vdW-DF2 run on Y3IrNi2Al3 in No. 157, neutral aluminum self-interstitial, 27-atom simulation cell, with respect to the elemental phases (remark: doubtful: it includes the strain energy of another functional's geometry) finished: ΔE_f = 1.91 eV
SCAN+rVV10 run on zincblende boron phosphide, chlorine replacing phosphorus, substitution level 1/27 finished: ΔE_sub = 4.80 eV
hybrid DFT (HSE06) run on Zr2NiAsP in No. 194, (11-20) face, 5.7 Å thick film finished: work function Φ = 4.06 eV
SevenNet-0 (machine-learned potential) run on Zr2TiIn in No. 123, neutral indium monovacancy, 32-atom simulation cell, with respect to the elemental phases finished: ΔE_f = 2.70 eV
DFT (r2SCAN) run on Mo4InGeC2 in No. 187, (11-20) face, 6.2 Å thick film finished: surface energy = 2.15 J/m2
DFT (PBEsol) run on ordered BeHg4Se3Te1.5S0.5 in No. 5 finished: cell volume per atom = 27.5 Å^3/atom
hybrid DFT (HSE06) run on ordered In0.625Ga0.375P0.5As0.5 in No. 8, neutral gallium-on-indium antisite defect (site 2 of 5), 32-atom host supercell finished: computed widest band gap in the vicinity of the Fermi level = 1.053 eV, computed HOMO-LUMO gap = 1.053 eV
optB88-vdW run on 1T-TiTe2 in P-3m1, Zr substituting for Ti, 1 in 9 finished: DOS within ~0.4 eV of E_F = 0.535 states/eV per atom
vdW-DF-cx run on WRu2Al in No. 225, (110) face, 8.6 Å thick film finished: work function Φ = 4.84 eV
DFT (PBEsol) run on BaAgGa3 in No. 107, (100) face, 9.0 Å thick film finished: surface energy = 0.81 J/m2
DFT-LDA run on WP2 in Cmc21, Sn substituting for P (4-fold site), 1 in 24 finished: DOS within ~0.4 eV of E_F = 0.225 states/eV per atom
hybrid DFT (HSE06) run on Ni3CuAl2 in Cmmm, (100) surface, 5.2 Å film (remark: doubtful: it includes the strain energy of another functional's geometry) finished: surface energy = 2.12 J/m2